When off-center Cl on the Lu site in orthorhombic LuSi [Cmcm, No. 63] is calculated with r2SCAN, the point-defect relaxation volume from a 192-site supercell calculation is 5.5 Å^3, the distance from the point-defect atom to the closest silicon atom is 2.33 Å, the distance of the Cl defect atom from the centre of its site is 1.08 Å and the Bader charge of the Cl defect atom is -0.86 e.
When orthorhombic OsW₂B₂ [Pnnm, No. 58] (structure optimized with r2SCAN, axes chosen so that b > a > c) is calculated with HSE06, the mean Fermi velocity v_F is 4.48 ×10⁵ m/s.
We ran r2SCAN on Co incorporated on the Si sublattice in 4H-SiC [P6₃mc, No. 186] (at the h site of Si, total magnetic moment 0 μ_B for q = +1 and 1 μ_B for q = 0) (remark: such values missed their lab check) and found that its reorganisation energy λ for q = +1, starting at the q = 0 equilibrium geometry is 0.30 eV, its Huang-Rhys parameter for charge state +1, from the relaxed geometry of charge state 0 is 4.5, its effective harmonic phonon energy of the q = +1 potential energy curve in the +1/0 configuration coordinate diagram is 57 meV, its reorganisation energy λ for q = 0, starting at the q = +1 equilibrium geometry is 0.32 eV, its Huang-Rhys parameter for charge state 0, from the relaxed geometry of charge state +1 is 4.6 and its effective harmonic phonon energy of the q = 0 potential energy curve in the +1/0 configuration coordinate diagram is 60 meV.
We ran r2SCAN on B on Si's site next to a vacancy of O in α-quartz SiO2 [P3221] (in its lowest form at each charge) (remark: the supercell may bias an open shell's anisotropy; not checked against measurements) and found that its formation energy sensitivity to equibiaxial tensile strain in the (001) plane for the defect with charge 0, ∂E_form/∂ε is 39 meV/%, its strain derivative of the defect formation energy for uniaxial stress along [100] (tensile strain positive), charge state 0, minimum over defect orientations is 8 meV/% and its strain derivative of the defect formation energy for uniaxial stress along [100] (tensile strain positive), charge state 0, maximum over defect orientations is 31 meV/%.
When an isolated pair of neutral Be and Au atoms (lowest electronic state found, relative to the separate atoms) is calculated with scalar-relativistic Hartree-Fock (remark: not checked against measurements), the interatomic potential at 0.15 Å is 9142.3 eV, the interatomic potential at 0.2 Å is 5054.5 eV, the interatomic potential at 0.25 Å is 3107.8 eV, the interatomic potential at 0.3 Å is 2048.7 eV, the interatomic potential at 0.35 Å is 1400.4 eV and the interatomic potential at 0.4 Å is 980.2 eV.
When interstitial O in rutile MgF₂ is calculated with HSE06 (remark: a lower state may be missing; the guest may have taken a host atom's site; this method missed its lab check), the minimum stable charge q_min is -2 e.
We ran r2SCAN + Boltzmann transport with electron-phonon scattering on cubic Al₂PtLi [Fm-3m, No. 225] (remark: this method missed its lab check on Hall coefficients for a constant mean free path) and found that its ordinary low-field Hall coefficient R_H at 295 K (negative for electrons) is 1.90 ×10⁻¹⁰ m³/C and its 295 K carrier Hall mobility (phonon scattering only) is 30 cm²/(V s).
We ran ωB97M-V//ωB97X-D3(BJ) on gaseous Ta(NMe2)2 (name: bis(dimethylamido)tantalum) (remark: not checked against measurements; a ground state's spin is unsure; spin-contaminated) and found that its adiabatic ionization energy is 5.77 eV.
We ran ωB97M-V//ωB97X-D3(BJ) on the gas-phase dissociative ionization e⁻ + GeH3(SiMe3) → GeH2(SiMe3) + H⁺ + 2 e⁻ (remark: not checked against measurements) and found that its thermochemical threshold at 0 K is 16.87 eV.
When Mo(CO)6 adsorbed on a full inhibitor layer of acetic acid (bound by AcOH + NH2* → C2H3O2* + NH3; 4.3 per nm²), less one molecule per cell, on amorphous Si3N4 with 4.3 NH2 and 4.3 NH per nm² (1.16 nm² cell, gas at 10 Pa) is calculated with transition-state theory on rev-vdW-DF2//r2SCAN+rVV10 (remark: not checked against measurements; one patch of a glass that a learned potential made; the slab has a lower form; with estimated vibrations), the common logarithm of the fraction of sites occupied by the intact molecule at equilibrium at 250 °C, disregarding reactions is -9.0.
We ran ωB97M-V//ωB97X-D3(BJ) on the gas-phase dissociation MoCl2(PMe3) → MoCl2 + PMe3 (remark: not checked against measurements) and found that its 0 K bond dissociation energy is 1.78 eV.
We ran PBEsol on rhombohedral Ni₁₂BaB₆ [R-3m, No. 166] (r2SCAN-optimized geometry) and found that its mean Fermi velocity v_F is 2.74 ×10⁵ m/s.